Simulation summary

orthorhombic ZnTi₂O in Cmcm, #63 was studied in PBEsol, where its E_form equals -1.45 eV atom⁻¹.
Ba4Sr6PdPt in Pmmm (1 + 1 superlattice) was studied in MS-PBEl, where its density of electronic states g(E) within roughly 0.4 eV on either side of the Fermi level equals 0.999 states/eV per atom.